Calculated properties

Crystal, Space group, Case, Theory, Result, measured
Bi₂Te₃, R3m, "isolated sheet, 1-layer slab", HSE06+D3, calculated lowest direct bandgap 1.734 eV, bulk Bi2Te3 (R-3m): smallest direct gap = 0.18 eV
(100) RbKSb₂S₄ surface, C2, film thickness 15.2 Å, TASK, calculated lowest direct bandgap 2.659 eV, -
TaWReS₆, Cm, "isolated sheet, 3 layers thick", rVV10, calculated lowest direct bandgap 1.069 eV, -
ordered W₀.₂Mo₀.₈Se₂, Cm, -, HSEsol, calculated lowest direct bandgap 1.996 eV; directional harmonic mean hole mass ⟨1/m_h*⟩⁻¹ 0.809 m₀, "W0.2Mo0.8Se2 (alloy, P63/mmc): smallest direct gap = 1.55 eV (single crystal, 300 K, A exciton transition energy, exciton binding not added, piezoreflectance)"
(112̄0) Ca₂MgO₃ surface, P3̄m1, film thickness 9.7 Å, r²SCAN+D3(BJ), calculated lowest direct bandgap 2.865 eV, -
(110) CeSiO₄ surface, I4₁/amd, film thickness 9.9 Å, PBEsol, calculated lowest direct bandgap 1.600 eV, -
Ga₃Al₂NP₄, Cm, -, HISS, calculated lowest direct bandgap 2.125 eV; directional harmonic mean hole mass ⟨1/m_h*⟩⁻¹ 0.314 m₀, -
O3-NiO₂, -, "isolated sheet, 1-layer slab", LDA, calculated lowest direct bandgap 1.501 eV, -
(110) Na₂LiRhH₆ surface, Fm3̄m, film thickness 5.1 Å, HSE06, calculated lowest direct bandgap 4.506 eV, -
LuYO₄, -, "(010) slab, ~7 Å thick, indexed on the ordered crystal's axes, outermost Lu replaced by La", rev-vdW-DF2, calculated lowest direct bandgap 2.533 eV, -
(100) RbNa₂TaSe₄ surface, I4̄2m, film thickness 7.5 Å, HSE06, calculated lowest direct bandgap 3.075 eV, -
(100) In₄AlPAs₄ surface, I4̄m2, film thickness 8.4 Å, HSE06, calculated lowest direct bandgap 1.686 eV, -
(100) Al₃B₂As₅ surface, Imm2, film thickness 5.6 Å, HISS, calculated lowest direct bandgap 0.942 eV, -
RbTlZn₂Sb₂, P3̄m1, -, MS-B86bl, calculated lowest direct bandgap 0.584 eV, -
CsAsH₂, Cm, -, LDA, calculated lowest direct bandgap 1.621 eV, -
CsLaTe₂, R3m, -, HISS, calculated lowest direct bandgap 3.097 eV; directional harmonic mean hole mass ⟨1/m_h*⟩⁻¹ 0.558 m₀, -